Q: What does PBEsol give for the band of the scissor of NH2 bonded to Si (6 modes per cell) at the reacting site before the step N-MoF5* + NH3 → N-MoF4(NH2)* + HF (earlier: MoF6 binds at N-H and loses F as HF; one surface proton had also moved) on (0001) face of beta-Si3N4 carrying 6.0 NH2 sites and 6.0 NH sites per nm² (computational cell 1.5 nm² in area) (remark: such values missed their lab check in r2SCAN+rVV10)?
A: The harmonic vibrational frequency (intensity-weighted average) is 1463 cm-1.

Task: estimate the B2GP-PLYP-D3(BJ)//ωB97X-D3(BJ) result for gaseous Rh(OAc)3 (name: tris(acetato)rhodium) (remark: not checked against measurements).
Answer: vertical ionization energy 8.75 eV, IP_ad 8.61 eV, EA_v 0.27 eV, AEA 1.93 eV and first VDE of the corresponding monoanion 3.74 eV